1. gas-phase reaction Cu(acac)(PH3) → Cu(acac) + PH3, acac: acetylacetonato: ωB97M(2)//PBE0-D3(BJ) (remark: this method missed its lab check) bond dissociation enthalpy (BDE) at 298 K 147.5 kJ/mol
2. gas-phase reaction ReI(CO)5 → Re(CO)5 + I: r2SCAN-D4//PBE0-D3(BJ) bond dissociation enthalpy (BDE) at 298 K 241.0 kJ/mol
3. gas-phase reaction ZrCl4(SMe2) → ZrCl4 + Me2S: CCSD(T)//PBE0-D3(BJ) (remark: not checked against measurements) bond dissociation enthalpy (BDE) at 298 K 74.1 kJ/mol
4. gas-phase reaction Ti(NH2)2(NMe2)2 → Ti(NH2)2(NMe2) + NMe2: PBE0-D3(BJ) (remark: not checked against measurements) bond dissociation enthalpy (BDE) at 298 K 303.0 kJ/mol, reaction entropy ΔSr (298 K, 1 bar) 193 J/(mol K)
5. gas-phase reaction Be(OH)2 → Be(OH) + OH: CCSD(T)//PBE0-D3(BJ) (remark: not checked against measurements) bond dissociation enthalpy (BDE) at 298 K 578.3 kJ/mol
6. gas-phase reaction MoCpH(CO)3 → MoH(CO)3 + Cp: r2SCAN-D4//PBE0-D3(BJ) (remark: not checked against measurements) bond dissociation enthalpy (BDE) at 298 K 465.5 kJ/mol
7. the gas-phase reaction MgCp2(AsH3) → MgCp2 + AsH3: PBE0-D3(BJ) (remark: not checked against measurements; a ligand is only loosely held) bond dissociation enthalpy (BDE) at 298 K 7.1 kJ/mol, reaction entropy ΔSr (298 K, 1 bar) 86 J/(mol K)
8. gas-phase reaction Ga(allyl) → Ga + allyl: ωB97M-V//PBE0-D3(BJ) (remark: not checked against measurements) bond dissociation enthalpy (BDE) at 298 K 219.1 kJ/mol, ΔrG (298 K, 1 bar) 184 kJ/mol, ΔrG (500 K, 1 bar) 159 kJ/mol, ΔrG (700 K, 1 bar) 134 kJ/mol
9. gas-phase reaction LaCl2(OEt) → LaCl2 + OEt: CCSD(T)//PBE0-D3(BJ) (remark: not checked against measurements) bond dissociation enthalpy (BDE) at 298 K 490.8 kJ/mol
10. gas-phase reaction BCl3(OH2) → BCl3 + H2O: CCSD(T)//PBE0-D3(BJ) bond dissociation enthalpy (BDE) at 298 K 20.9 kJ/mol
11. gas-phase reaction InH(NMe2)2 → InH(NMe2) + NMe2: ωB97M(2)//PBE0-D3(BJ) (remark: not checked against measurements) bond dissociation enthalpy (BDE) at 298 K 251.3 kJ/mol
12. gas-phase reaction Si(OiPr)4 → Si(OiPr)3 + OiPr: r2SCAN-D4//PBE0-D3(BJ) (remark: not checked against measurements) bond dissociation enthalpy (BDE) at 298 K 496.7 kJ/mol
13. gas-phase reaction Si(iBu)(OMe)3 → Si(OMe)3 + iBu: CCSD(T)//PBE0-D3(BJ) bond dissociation enthalpy (BDE) at 298 K 394.5 kJ/mol
14. gas-phase reaction CrCl3 → CrCl2 + Cl: PBE0-D3(BJ) bond dissociation enthalpy (BDE) at 298 K 288.3 kJ/mol, reaction entropy ΔSr (298 K, 1 bar) 131 J/(mol K)
15. the gas-phase reaction Ga(thd) → Ga + thd, thd: 2,2,6,6-tetramethyl-3,5-heptanedionato: ωB97M(2)//PBE0-D3(BJ) (remark: not checked against measurements) bond dissociation enthalpy (BDE) at 298 K 434.7 kJ/mol
16. gas-phase reaction TeMeCl → TeMe + Cl: CCSD(T)//PBE0-D3(BJ) (remark: spin-orbit coupling is treated only roughly) bond dissociation enthalpy (BDE) at 298 K 250.2 kJ/mol
17. gas-phase reaction TiCl2(NMe2)2 → TiCl2(NMe2) + NMe2: CCSD(T)//PBE0-D3(BJ) (remark: not checked against measurements) bond dissociation enthalpy (BDE) at 298 K 330.7 kJ/mol
18. gas-phase reaction ReI2 → ReI + I: r2SCAN-D4//PBE0-D3(BJ) (remark: a ground state's spin is unsure) bond dissociation enthalpy (BDE) at 298 K 327.3 kJ/mol
19. the gas-phase reaction Ag(hfac)(C2Me2) → Ag(hfac) + butyne, C2Me2: 2-butyne, butyne: 2-butyne, hfac: hexafluoroacetylacetonato: PBE0-D3(BJ) (remark: not checked against measurements) bond dissociation enthalpy (BDE) at 298 K 118.3 kJ/mol, reaction entropy ΔSr (298 K, 1 bar) 160 J/(mol K)
20. gas-phase reaction Pt(C2H4)(CO)3 → Pt(C2H4)(CO)2 + CO: ωB97M-V//PBE0-D3(BJ) (remark: not checked against measurements) bond dissociation enthalpy (BDE) at 298 K 4.9 kJ/mol, ΔrG (298 K, 1 bar) -33 kJ/mol, ΔrG (500 K, 1 bar) -61 kJ/mol, ΔrG (700 K, 1 bar) -88 kJ/mol
21. gas-phase reaction ZnMe(acac) → Zn(acac) + Me, acac: acetylacetonato: CCSD(T)//PBE0-D3(BJ) (remark: the same calculation in ωB97M-V missed its lab check) bond dissociation enthalpy (BDE) at 298 K 316.9 kJ/mol
22. gas-phase reaction Nb(NtBu)Cl3 → Nb(NtBu)Cl2 + Cl: ωB97M-V//PBE0-D3(BJ) (remark: not checked against measurements) bond dissociation enthalpy (BDE) at 298 K 439.8 kJ/mol, ΔrG (298 K, 1 bar) 391 kJ/mol, ΔrG (500 K, 1 bar) 357 kJ/mol, ΔrG (700 K, 1 bar) 323 kJ/mol
23. gas-phase reaction HfCpCl3 → HfCl3 + Cp: r2SCAN-D4//PBE0-D3(BJ) (remark: not checked against measurements) bond dissociation enthalpy (BDE) at 298 K 411.5 kJ/mol
24. gas-phase reaction Y(nPr)Cl2 → YCl2 + nPr: CCSD(T)//PBE0-D3(BJ) (remark: not checked against measurements) bond dissociation enthalpy (BDE) at 298 K 283.3 kJ/mol
25. gas-phase reaction ReCl6 → ReCl5 + Cl: ωB97M(2)//PBE0-D3(BJ) (remark: spin-orbit coupling is treated only roughly) bond dissociation enthalpy (BDE) at 298 K 124.3 kJ/mol
26. the gas-phase reaction GeMe3(OSiH3) → GeMe2(OSiH3) + Me: PBE0-D3(BJ) bond dissociation enthalpy (BDE) at 298 K 329.4 kJ/mol, reaction entropy ΔSr (298 K, 1 bar) 163 J/(mol K)
27. gas-phase reaction HfF3 → HfF2 + F: ωB97M-V//PBE0-D3(BJ) (remark: not checked against measurements) bond dissociation enthalpy (BDE) at 298 K 638.0 kJ/mol, ΔrG (298 K, 1 bar) 600 kJ/mol, ΔrG (500 K, 1 bar) 573 kJ/mol, ΔrG (700 K, 1 bar) 546 kJ/mol
28. gas-phase reaction RhCp(CO)(OH2) → RhCp(OH2) + CO: PBE0-D3(BJ) (remark: not checked against measurements) bond dissociation enthalpy (BDE) at 298 K 216.3 kJ/mol, reaction entropy ΔSr (298 K, 1 bar) 177 J/(mol K)
29. gas-phase reaction BMe2(SiMe3) → BMe2 + SiMe3: PBE0-D3(BJ) (remark: not checked against measurements) bond dissociation enthalpy (BDE) at 298 K 337.8 kJ/mol, reaction entropy ΔSr (298 K, 1 bar) 170 J/(mol K)
30. the gas-phase reaction ZnI → Zn + I: PBE0-D3(BJ) bond dissociation enthalpy (BDE) at 298 K 116.7 kJ/mol, reaction entropy ΔSr (298 K, 1 bar) 78 J/(mol K)
31. the gas-phase reaction Ti(SiH3)4 → Ti(SiH3)3 + SiH3: ωB97M-V//PBE0-D3(BJ) (remark: not checked against measurements; a species has a lower, rearranged form) bond dissociation enthalpy (BDE) at 298 K 151.2 kJ/mol, ΔrG (298 K, 1 bar) 104 kJ/mol, ΔrG (500 K, 1 bar) 70 kJ/mol, ΔrG (700 K, 1 bar) 36 kJ/mol
32. gas-phase reaction SnF(OH)3 → Sn(OH)3 + F: PBE0-D3(BJ) bond dissociation enthalpy (BDE) at 298 K 454.1 kJ/mol, reaction entropy ΔSr (298 K, 1 bar) 132 J/(mol K)